P on Si's site next to Sn on Si's site in α-quartz SiO2 (space group P3221) (charge 0, spin 1/2, about C1 symmetry, nucleus: O with 1 Si at 1.59 Å and 1 Sn at 1.96 Å, 1.96 Å from the atom with the most spin) was studied in DFT-HSE06, where its atomic p spin population ρ_p (PAW sphere) equals 0.040 electrons.